Calculated properties

Calculations on Ga₅Rh₆Fe (space group Cmmm) with r2SCAN yield a ΔEf of -0.67 eV atom⁻¹.